Simulation summary

Crystal  Space group  System  Functional  Result
UPt5  F-43m  -  PBEsol+SOC  DOS within ~0.4 eV of EF 1.231 states/eV per atom; maximum local spin moment 0.360 Bohr magnetons; max. abs. orbital moment on a single atom 0.514 Bohr magnetons
Rh3 Sc1 Si7  R-3c  -  HSE  DOS within ~0.4 eV of EF 0.130 states/eV per atom
Pt1 Rh1  P4/nmm  neutral Rh vacancy defect, simulation box of 32 atoms  r2SCAN+SOC  DOS within ~0.4 eV of EF 1.339 states/eV per atom
Nb4 Pd7 Pt5  Cm  -  GGA-PBEsol  DOS within ~0.4 eV of EF 0.541 states/eV per atom; enthalpy of mixing ΔH_mix from the Pmmn end members NbPt3 and NbPd3 -31.13 meV atom⁻¹
Ba4Ir2O9  P-3m1  Br substituting for O (5-fold site), 1 in 18  SOGGA  DOS within ~0.4 eV of EF 0.542 states/eV per atom; spin polarization P close to the Fermi level -16.37 %; net spin magnetic moment per cell 4.032 Bohr magnetons; maximum local spin moment 1.005 Bohr magnetons
D022 TiAl3  I4/mmm  -  HSE  DOS within ~0.4 eV of EF 0.332 states/eV per atom
Sr3Cu4Al2  C2/m  Ba substituting for Sr (15-fold site), 1 in 9  r2SCAN+SOC  DOS within ~0.4 eV of EF 0.482 states/eV per atom
B2 nickel monoaluminide  Pm-3m  Hf dopant on an Al site, 6.25% Hf-doped  r²SCAN  DOS within ~0.4 eV of EF 0.426 states/eV per atom